Computed values

With DFT (r2SCAN), we obtain for LaThSe2 in R-3m a magnetization M of 0.0 Bohr magnetons per atom.
With DFT (r2SCAN), we obtain for Na2HfP2 in P-3m1 a magnetization M of 0.0 Bohr magnetons per atom.
With DFT (r2SCAN), we obtain for La3Ag4Sn4 in Immm a magnetization M of 0.0 Bohr magnetons per atom.
Calculations on Sr2MgH2O2 in I4/mmm with hybrid DFT (HSE06) yield a magnetization M of 0.0 Bohr magnetons per atom.
Calculations on Ca2YMoO5N in Cmc21 with DFT (r2SCAN) yield a magnetization M of 0.0 Bohr magnetons per atom.
Calculations on Tm2InTe in Cmcm with r2SCAN+rVV10 (remark: 4f moments left out) yield a magnetization M of 0.0 Bohr magnetons per atom.
With r2SCAN+rVV10, we obtain for LiCuSc2Se4 in Pm a magnetization M of 0.0 Bohr magnetons per atom.
With DFT (r2SCAN), we obtain for RePt2 in P63/mmc a magnetization M of 0.0 Bohr magnetons per atom.
Calculations on La4Ga6O15 in Ima2 with DFT (r2SCAN) yield a magnetization M of 0.0 Bohr magnetons per atom.
Calculations on Cs2VSbSeS4 in Pnma with r2SCAN+rVV10 yield a magnetization M of 0.0 Bohr magnetons per atom.
Calculations on KRh6B3 in P-62m with DFT (r2SCAN) yield a magnetization M of 0.0 Bohr magnetons per atom.
Calculations on Ag2BeSiO4 in Pca21 with hybrid DFT (HSE06) yield a magnetization M of 0.0 Bohr magnetons per atom.